Calculations on the reaction O-SiMe2(NMe2)* + O3 → O-SiMe(NMe2)(CH2-OOOH)* (oxidant's insertion; following O-H* + SiMe2(NMe2)2 → O-SiMe2(NMe2)* + HNMe2; the grafted Si is bonded to one O of the surface) on low-cristobalite SiO2(101) with 4.9 single silanol groups per square nanometre (lateral cell area of 1.63 nm²) with transition-state theory on rev-vdW-DF2//r2SCAN+rVV10 (remark: not checked against measurements; an electron probably moves on adsorption; one determinant describes ozone poorly; the surface has already gained unpaired spins) yield a log10 of the rate constant of crossing the barrier in s⁻¹ (from the adsorbed state, 100 °C) of 1.3, a log10 of the rate constant of crossing the barrier in s⁻¹ (from the adsorbed state, 200 °C) of 3.9, a log10 of the rate constant of crossing the barrier in s⁻¹ (from the adsorbed state, 300 °C) of 5.6 and a log10 of the rate constant of crossing the barrier in s⁻¹ (from the adsorbed state, 400 °C) of 6.8.
Calculations on gaseous Hf(NMe2)3(OMe)⁺ (doublet, cation of: tris(dimethylamido)(methoxo)hafnium) with ωB97X-D3(BJ) yield a zero-point energy of 7.808 eV.
Calculations on the surface reaction SiFN(CH3)2_ads → N(CH3)2_ads + SiF_ads on Mo3Si(110), Si termination with harmonic transition-state theory on optB88-vdW//rev-vdW-DF2 (remark: the same calculation in rev-vdW-DF2 missed its lab check on barriers) yield a log10 of the forward rate constant in s⁻¹ (200 °C) of 5.1, a log10 of the forward rate constant in s⁻¹ (300 °C) of 6.6, a log10 of the forward rate constant in s⁻¹ (400 °C) of 7.7 and a log10 of the backward rate constant in s⁻¹ (300 °C, per site at unit coverages) of 9.7.
Calculations on Sb substituting for N in wurtzite gallium nitride (N↑ − N↓ equivalent to 2 μB at q = +2 and 1 μB at q = +1) with DD-r2SCAN (remark: the spin is unsure; from an extrapolated curve; such barriers missed their lab check, and real ones can be far lower) yield a classical capture barrier from the configuration-coordinate curves (electron capture at charge +2) of 2.42 eV and a classical capture barrier from the configuration-coordinate curves (hole capture at charge +1) of 0.05 eV.
Calculations on gaseous Ga(AsH3)⁻ (triplet, anion of: (arsine)gallium) with PBE0-D3(BJ)//ωB97X-D3(BJ) (remark: the singlet is spin-contaminated, so the true gap is probably about twice this) yield an electronic energy of the singlet relative to the triplet of 0.16 eV.
With RPBE//rev-vdW-DF2, we obtain for NH2-covered Ni/Si-terminated NiSi(010) (b < a < c setting) (lateral cell area: 1.16 nm²) (remark: not checked against measurements; the surface itself rearranges; at best metastable in rev-vdW-DF2; the program warned about an electronic state; may be far too high, as forms that rebuild the surface were set aside) a mean formation energy per adsorbate (13.9 per nm², against NH3(g) and H2(g)) of 0.39 eV.
Calculations on gaseous PFCl2 (name: dichlorofluorophosphine) with ωB97X-D3(BJ) yield a P-F distance of 1.583 Å, a P-Cl distance (center to ligand) of 2.038 Å, a Cl-P-Cl angle of 100 degrees and a Cl-P-F angle of 99 degrees.
Calculations on one impact of a neutral 8 eV He atom on clean W(100) (incident along the normal, on a line that passes 0.77 Å from W at the top and 1.23 Å from W 1.5 Å below the top, slab at 0 K) with r2SCAN molecular dynamics (remark: not checked against measurements; one trajectory, not a mean) yield a number of the slab's bonds left broken of 0.00.